Computed values

crystal  symmetry  theory  remark  formation energy [eV/atom]
trigonal Sn2BO3Br  P321  WC  doubtful: it includes the strain energy of another functional's geometry  -1.6